formula; system; functional; result
antipolar Pbca phase of ZrO2 with 6.25% of the cations replaced by Si, layer by layer, in adjacent cation planes normal to the b axis of the ferroelectric phase; no external stress, supercell composition Zr30Si2O64; r2SCAN+rVV10; "effective coordination of Si atoms 4.8; average bond length lav of Si 1.763 angstrom; effective coordination of Zr atoms 6.7; average bond length lav of Zr 2.144 angstrom; effective coordination of O atoms 3.1; average bond length lav of O 2.097 angstrom"
nonpolar orthorhombic Pbcn polymorph of HfO2 at an Si cation fraction of 6.25%; Hf30Si2O64 SQS supercell, one configuration, matched to the polar phase's (111) plane at +2% biaxial strain, own lowest-energy orientation; r2SCAN+rVV10; "effective coordination of Si atoms 5.4; average bond length lav of Si 1.798 angstrom; effective coordination of Hf atoms 5.8; average bond length lav of Hf 2.085 angstrom; effective coordination of O atoms 2.8; average bond length lav of O 2.052 angstrom"